First-principles data

crystal  space group  method  ω_ln [meV]  clean-limit London penetration depth [nm]  ξ_clean [nm]  superconducting gap variation over the Fermi surface [%]  twice the first moment of the Eliashberg function α²F(ω) [meV²]
Sn2MoNb4Ti  P-4m2  PBEsol  14.6  111  4  41  481
LaIrP  I41md  PBEsol  12.0  87  44  37  240